r2SCAN+rVV10 run on KB₃S₅ (#1), gap: G0W0, wavelength: 589, thickness: 500 finished: calculated Kane energy E_P of the lowest direct interband transition = 0.96 eV
DFT (r2SCAN) run on Lu₂Cu₄O₅ (#11) finished: calculated Kane energy E_P of the lowest direct interband transition = 0.00 eV
DFT (r2SCAN) run on YAu8Sc7S16 (Pm), gap: HSE06, wavelength: 589, thickness: 500 finished: calculated Kane energy E_P of the lowest direct interband transition = 0.00 eV
r2SCAN+U run on Tm₂CuFeO₆ (#14) (remark: 4f levels left out) finished: calculated Kane energy E_P of the lowest direct interband transition = 0.25 eV, calculated offset of the absorption edge above E_g = 0.01 eV, Δn at 589 nm = 0.306, index of refraction at 589 nm = 2.79
r2SCAN+U run on HoCuO₃ (#57) (remark: 4f levels left out) finished: calculated Kane energy E_P of the lowest direct interband transition = 0.00 eV, calculated offset of the absorption edge above E_g = 0.35 eV, Δn at 589 nm = 0.378, index of refraction at 589 nm = 3.03
r2SCAN+rVV10 run on Tl2S5 (P212121) finished: calculated Kane energy E_P of the lowest direct interband transition = 0.03 eV, calculated offset of the absorption edge above E_g = 0.15 eV
DFT (r2SCAN) run on Nb2VO6 (P42/mnm) finished: calculated Kane energy E_P of the lowest direct interband transition = 0.00 eV
DFT (r2SCAN) run on Zn₂BeO₃ (#44) finished: calculated Kane energy E_P of the lowest direct interband transition = 1.60 eV
DFT (r2SCAN) run on Li₂Tl₁₂TiNb₆O₂₄ (#12) finished: calculated Kane energy E_P of the lowest direct interband transition = 0.11 eV
DFT (r2SCAN) run on Li₂Ca₇Mg₁₂P₁₂S₂ (#156), gap: G0W0, wavelength: 589, thickness: 500 finished: calculated Kane energy E_P of the lowest direct interband transition = 0.00 eV
r2SCAN+U run on YCu₂O₄ (#15) finished: calculated Kane energy E_P of the lowest direct interband transition = 0.08 eV, calculated offset of the absorption edge above E_g = 0.07 eV, Δn at 589 nm = 1.155, index of refraction at 589 nm = 3.18
r2SCAN+U run on FeGaRh₂O₆ (#7) finished: calculated Kane energy E_P of the lowest direct interband transition = 0.01 eV, calculated offset of the absorption edge above E_g = 0.17 eV, Δn at 589 nm = 0.592, index of refraction at 589 nm = 3.66
r2SCAN+rVV10 run on LiCu₄B₁₀C₁₀N₁₀I₅ (#1), gap: HSE06, wavelength: 589, thickness: 500 finished: calculated Kane energy E_P of the lowest direct interband transition = 2.71 eV
DFT (r2SCAN) run on Mn₃NbO₈ (#1), gap: HSE06, wavelength: 163, thickness: 500 finished: calculated Kane energy E_P of the lowest direct interband transition = 0.08 eV